Simulation summary

compound & space group & case & method & remark & specific surface energy [J/m2] \\
\hline
Heusler ScPd₂In (110) surface & - & t_film = 9.2 Å & PET-OMAD-S (machine-learned potential) & - & 1.19 \\
CoRhF₆ (112̄0) surface & R3̄, no. 148 & t_film = 9.9 Å & r²SCAN & doubtful: the reference from which the result counts may be unsound & 0.81 \\